Task: estimate the r2SCAN+rVV10 result for zinc-blende copper(I) chloride (F4̄3m, cubic).
Answer: shear modulus G 8 GPa and Young's modulus E 23 GPa
Experimentally, it has a shear modulus of 8.9 GPa and a Young's modulus of 24.8 GPa.

Task: estimate the r²SCAN result for a Ga2 N1 Ti6(0001) slab (P3̄m1, trigonal).
Answer: work function Φ 4.20 eV